DFT results

Task: estimate the PBEsol result for BiGaF6 (R-3) (on the lattice of BiInF6).
Answer: mean NN distance 1.963 Å and mean bond length between the Ga site and its 6 nearest neighbours 1.918 Å

Q: What does r²SCAN give for WSiC2 (Pmc21) (on the lattice of TiSiC2)?
A: The mean NN distance is 1.897 Å and the mean bond length between the W site and its 5 nearest neighbours is 2.203 Å.

Task: estimate the r²SCAN result for MgAgInSn (P3m1) (on the lattice of MgPdInSn).
Answer: mean NN distance 2.735 Å and mean bond length between the Ag site and its 8 nearest neighbours 2.765 Å

Task: estimate the r²SCAN result for ZnMoO4 (P21/c) (-1.5% biaxial strain in the (001) plane, other dimensions held).
Answer: mean NN distance 1.785 Å, shortest center-to-vertex distance in the Mo coordination polyhedron 1.758 Å and longest center-to-vertex distance in the Mo coordination polyhedron 1.761 Å

Q: What does r²SCAN give for CdGa4Sb4Te (R3m) (on the lattice of CdGa4Bi4Te)?
A: The mean NN distance is 2.744 Å and the mean bond length between the Sb site and its 4 nearest neighbours is 2.754 Å.

Q: What does r²SCAN give for MgGePAs (I212121) (on the lattice of MgSnPAs)?
A: The mean NN distance is 2.513 Å and the mean bond length between the Ge site and its 4 nearest neighbours is 2.477 Å.

Task: estimate the r²SCAN result for Na2CdGeTe2Se2 (C2) (on the lattice of Ag2CdGeTe2Se2).
Answer: mean NN distance 2.530 Å and mean bond length between the Na site and its 4 nearest neighbours 2.814 Å

Q: What does HSE06 give for defect chalcopyrite MnGa2S4 (remark: doubtful: two programs disagree under PBEsol)?
A: The mean NN distance is 2.309 Å, the shortest center-to-vertex distance in the Ga coordination polyhedron is 2.285 Å and the longest center-to-vertex distance in the Ga coordination polyhedron is 2.291 Å.